Calculated properties

Compound & Symmetry & Case & Theory & Result \\
\hline
YCoGe & P4/nmm & neutral Y vacancy, 24-atom cell & N12 & D(E) averaged from about 0.4 eV below to about 0.4 eV above EF 0.877 states/eV per atom \\
Cu3Au-type VIr3 & - & W dopant on a vanadium site, substitution level 1/8 & DFT-LDA & D(E) averaged from about 0.4 eV below to about 0.4 eV above EF 0.686 states/eV per atom \\
Cu2HgSnS3Te & Cm & - & BEEF-vdW & D(E) averaged from about 0.4 eV below to about 0.4 eV above EF 0.143 states/eV per atom \\
YHfCu4 & P4/mmm & Ag dopant on a Cu site (10-fold site), 12.5% Ag substitution & BEEF-vdW & D(E) averaged from about 0.4 eV below to about 0.4 eV above EF 0.441 states/eV per atom \\
La2Pd4Al3Si & P-4m2 & - & MS0 & D(E) averaged from about 0.4 eV below to about 0.4 eV above EF 0.606 states/eV per atom \\
Nb5Ni4P4 & P-1 & Sb dopant on a P site, substitution level 1/8 & DFT (r2SCAN) & D(E) averaged from about 0.4 eV below to about 0.4 eV above EF 0.476 states/eV per atom \\
VRh2Ga & P4/mmm & - & hybrid DFT (HSE06) & D(E) averaged from about 0.4 eV below to about 0.4 eV above EF 0.495 states/eV per atom \\
TiNb3 & Fm-3m & neutral Ti-on-Nb antisite (next to 8 Nb), 32-atom cell & hybrid DFT (HSE06) & D(E) averaged from about 0.4 eV below to about 0.4 eV above EF 1.370 states/eV per atom \\
Sr2Rh4InAs3 & C222 & - & optB88-vdW & D(E) averaged from about 0.4 eV below to about 0.4 eV above EF 0.612 states/eV per atom \\
In5As2Sb3 & C2/m & neutral Sb vacancy (site 1 of 2), supercell size: 30 atoms & DFT (r2SCAN) & D(E) averaged from about 0.4 eV below to about 0.4 eV above EF 0.419 states/eV per atom \\
MoCrPt14 & P4/mmm & neutral Pt vacancy (site 4 of 5), supercell size: 32 atoms & DFT (PBEsol) & D(E) averaged from about 0.4 eV below to about 0.4 eV above EF 1.060 states/eV per atom; near-EF spin polarization 14.74 %; net magnetic moment of the simulation cell (spin only) 4.212 Bohr magnetons; largest local spin magnetic moment μ_spin 2.454 Bohr magnetons \\
TiIrPdCu & F-43m & Ni substituting for Ir, 1 in 8 & DFT (r2SCAN) & D(E) averaged from about 0.4 eV below to about 0.4 eV above EF 0.423 states/eV per atom \\
Ca2Ir4InGe3 & P-4m2 & As dopant on a Ge site (4-fold site), 16.7% As substitution & hybrid DFT (HSE06) & D(E) averaged from about 0.4 eV below to about 0.4 eV above EF 0.342 states/eV per atom \\
YWO4 & C2/c & - & SG4 & D(E) averaged from about 0.4 eV below to about 0.4 eV above EF 0.470 states/eV per atom \\
manganese distannide & I4/mcm & Ta dopant on a Mn site, substitution level 1/8 & r2SCAN+rVV10 & D(E) averaged from about 0.4 eV below to about 0.4 eV above EF 0.581 states/eV per atom; near-EF spin polarization -20.51 %; net magnetic moment of the simulation cell (spin only) 20.1 Bohr magnetons; largest local spin magnetic moment μ_spin 3.433 Bohr magnetons \\
Ru2Ni3Cu2 & R3m & - & r2SCAN+rVV10 & D(E) averaged from about 0.4 eV below to about 0.4 eV above EF 1.010 states/eV per atom; near-EF spin polarization -36.31 %; largest local spin magnetic moment μ_spin 0.732 Bohr magnetons \\